Computed values

tetragonal Cs2 Cu4 Ir2 P5 (space group I4/mmm, #139)
functional: PBEsol
incompressibility: 61 GPa

Bi3Ge5BPoO18 (space group P1)
functional: r2SCANh
computed electronic band gap: 4.35 eV